Simulation summary

formula; symmetry; case; functional; remark; result
Nb3CaO8; P1; point defect Zr_Nb (site 3 of 3), on 1 of 9 sublattice sites; GGA-PBEsol; doubtful: it relaxed to a cell whose proportions differ from the given one's by over 8%; N(E) within ~0.4 eV of EF 0.219 states/eV per atom
Sc2SeS; R3m; -; r2SCAN+D3(BJ); doubtful: the average over energy may be far from the value at the Fermi level itself, and can even change the other way; N(E) within ~0.4 eV of EF 0.310 states/eV per atom
NiPdCoSi6; P3m1; point defect Pd_Ni^{0}, periodic cell with 36 atoms; vdW-DF2; -; N(E) within ~0.4 eV of EF 0.208 states/eV per atom
AlPdMg5; P4/mmm; point defect In_Mg (14-fold site), on 1 of 20 sublattice sites; r²SCAN; -; N(E) within ~0.4 eV of EF 0.324 states/eV per atom
Zn4CsPAs2; P4/mmm; -; GGA-PBEsol; -; N(E) within ~0.4 eV of EF 0.090 states/eV per atom
Pt15ZnSc8; C2; -; GGA-PBEsol; -; N(E) within ~0.4 eV of EF 0.272 states/eV per atom
CoNi3Cu2Al6; P4mm; -; GGA-PBEsol; -; "N(E) within ~0.4 eV of EF 0.351 states/eV per atom; spin polarization P close to the Fermi level 3.52 %; maximum local spin moment 0.376 μB"
TiPd2Au4; C2/m; W substituting for Ti, 1 in 4; MS-PBEl; -; N(E) within ~0.4 eV of EF 0.438 states/eV per atom
CuPS; Pnma; point defect C_P, on 1 of 8 sublattice sites; LDA; -; N(E) within ~0.4 eV of EF 0.223 states/eV per atom
famatinite-type Cu3AsSe4; -; point defect Ge_Cu (site 2 of 2), on 1 of 12 sublattice sites; HSE; doubtful: the run may have ended in a false, metastable or unconverged electronic or spin state; N(E) within ~0.4 eV of EF 0.252 states/eV per atom
pyrochlore Ir2Y2O7; -; -; r²SCAN; -; "N(E) within ~0.4 eV of EF 0.416 states/eV per atom; GH 82.96 GPa; Young's modulus E in the Hill approximation 220.9 GPa; elastic constant C11 342.6 GPa; elastic constant C12 156.3 GPa; elastic constant C44 76.78 GPa"
GaY4Mg3; P4/mmm; -; HSE; -; N(E) within ~0.4 eV of EF 0.677 states/eV per atom
Au6MgBa2Si; R-3m; point defect In_Au, on 1 of 18 sublattice sites; optPBE-vdW; -; N(E) within ~0.4 eV of EF 0.424 states/eV per atom
SrCa7; Fm-3m; K substituting for Sr, 1 in 4; r2SCAN-L; -; N(E) within ~0.4 eV of EF 1.177 states/eV per atom
NiFe3B2; Fmm2; -; GGA-PBEsol; -; "N(E) within ~0.4 eV of EF 0.773 states/eV per atom; spin polarization P close to the Fermi level -22.17 %; maximum local spin moment 2.008 μB"
MoTa3As4P4; Cm; -; HSE; -; N(E) within ~0.4 eV of EF 0.213 states/eV per atom